First-principles data

With LDA, we obtain for Y$_2$Ag$_2$Ga$_3$ (C2/m, monoclinic) a density of states N(E) averaged over approximately E$_F$ ± 0.4 eV of 0.486 states/eV per atom.